DFT results

a supported 5-atom Pd cluster on hydroxylated m-HfO2(-111) bearing 2.3 terminal and 2.3 bridging OH groups per square nanometre (minimum-energy configuration found, non-reacted with the surface) was studied in r²SCAN+rVV10 (remark: this method missed its lab check; this method wrongly makes the bulk metal magnetic), where its E/atom above the bulk metal equals 1.55 eV.